First-principles data

Q: What does HSE06 hybrid DFT give for PbAuAs (P3m1, trigonal) (remark: without LO-TO splitting)?
A: The top optical phonon is 169 cm⁻¹.

Q: What does HSE06 hybrid DFT give for Ca2AuCuP2 (P-6m2) (-1% biaxial strain in the (10-10) plane) (remark: without LO-TO splitting)?
A: The top optical phonon is 297 cm⁻¹.

Task: estimate the r2SCAN meta-GGA result for AlGa5As4Sb2 (Pmm2, orthorhombic) (lattice parameters set to Ga5AlP4Sb2 values) (remark: without LO-TO splitting).
Answer: top optical phonon 384 cm⁻¹

Task: estimate the MACE-MPA-0 (machine-learned potential) result for Cd2Nb (P6/mmm, hexagonal) (remark: without LO-TO splitting).
Answer: top optical phonon 164 cm⁻¹

Q: What does PET-MAD-S 1.6 (machine-learned potential) give for ScRhZnAu (Pmmm) (remark: without LO-TO splitting)?
A: The top optical phonon is 253 cm⁻¹.

Q: What does r²SCAN+D3(BJ) give for AlScBi2O6 (R3, rhombohedral) (ε_biax = +0.75% in the (0001) plane) (remark: without LO-TO splitting)?
A: The top optical phonon is 712 cm⁻¹.

Task: estimate the GGA-PBEsol result for Au3Cd2 (I4/mmm) (on the lattice of Au3Ag2) (remark: without LO-TO splitting).
Answer: top optical phonon 163 cm⁻¹

Q: What does PET-OMat-S (machine-learned potential) give for C54 TiGe2 (Fddd, orthorhombic) ((100) in-plane biaxial strain of +2%, no out-of-plane cell relaxation) (remark: without LO-TO splitting)?
A: The top optical phonon is 264 cm⁻¹.